Computed values

TiCu₃ in Fm3̄m / DFT-LDA / formation energy per atom -0.09 eV per atom